compound & system & functional & remark & result \\
\hline
amorphous GaZnO_x (Ga/Zn = 1/2) & O atom (bonded to 1 Ga and 2 Zn at 1.85 to 1.98 Å), quenched sample no. 2, free of defects & r2SCAN meta-GGA & such values missed their lab check; a learned potential made the glass & ¹⁷O quadrupolar coupling constant C_Q 4.84 MHz; quadrupolar asymmetry parameter η$_Q$ 0.33 \\
a-InGaZnO$_4$ model prepared by cooling at 3 K/ps & O atom (bonded to 1 Ga and 2 Zn; 3.75 Å from the defect) at interstitial H (charge +1; as a hydroxyl; nearest metals Ga at 2.5 Å, Ga at 2.6 Å, In at 2.6 Å, In at 2.7 Å and In at 2.7 Å) & HSE06 on r²SCAN geometries & such values missed their lab check; a learned potential made the glass & ¹⁷O quadrupolar coupling constant C_Q 5.69 MHz \\
amorphous In-Ga-Zn-O (In:Ga:Zn = 3:1:2) & O atom (bonded to 1 In, 1 Ga and 1 Zn; to 2 In, 1 Ga and 1 Zn without the defect; 3.43 Å from the defect) at an O vacancy holding one H (charge -1; as H on metal; the missing O was bonded to 3 In; nearest metals In at 1.5 Å, In at 2.2 Å, Ga at 2.5 Å, In at 2.7 Å and In at 3.5 Å) & HSE06 on r²SCAN geometries & such values missed their lab check; a learned potential made the glass; it may ionize in a larger cell; metals trap two of the electrons, and in HSE06 such forms are almost never as stable as charge +1; includes a lasting rearrangement of the glass & ¹⁷O quadrupolar coupling constant C_Q 5.53 MHz \\
amorphous In-Ga-Zn-O (In:Ga:Zn = 10:1:1) & O atom (bonded to 3 In; 3.94 Å from the defect) at interstitial H (charge -1; as H on metal; nearest metals In at 1.9 Å, In at 2.2 Å, In at 2.6 Å, In at 3.2 Å and In at 3.3 Å) & HSE06 on r²SCAN geometries & such values missed their lab check; a learned potential made the glass; usually not the lowest form at this charge & ¹⁷O quadrupolar coupling constant C_Q 5.24 MHz \\